Simulation summary

Compound	Space group	System	Functional	Result
Li2MgZnAs2	P-4m2	1 + 1 superlattice	MS-PBEl	E_f -0.63 eV atom⁻¹
Sn3Se4Te2	P-3m1	-0.8% uniaxial strain along [11-20]	r2SCAN+D3(BJ)	lowest q = 0 optical phonon frequency ν_opt (minus sign if imaginary) 16.78 cm-1